First-principles data

H_i in low-density a-InGaZnO₄ (ρ = 4.75 g/cm³), structure 3, 168 atoms per cell, E_F = E_C, μ = ½E(H₂); HSE06 (relaxed in HSE06) (remark: a learned potential made the glass; not checked against measurements; includes a lasting rearrangement of the glass); defect formation energy at the lowest-energy site (q = -1, OH beside two trapped electrons) -0.17 eV